Computed values

Task: estimate the LAK on r2SCAN geometries result for an In atom (with a share of the trapped electrons; neighbours O at 2.04, 2.05, 2.23, 2.35 and 2.49 Å; nearest metal Ga at 3.00 Å; 2.1 Å from the defect) at an O vacancy (charge 0; the missing O was bonded to 2 In and 2 Zn; nearest metals Zn at 1.7 Å, In at 1.9 Å, In at 2.1 Å, Zn at 2.6 Å and Zn at 3.2 Å) in non-crystalline InGaZnO$_4$ formed by cooling at 270 kelvin per picosecond (remark: such values missed their lab check, which had only other elements; a learned potential made the glass).
Answer: quadrupole coupling C_Q of ¹¹⁵In -338 MHz and field-gradient asymmetry η 0.48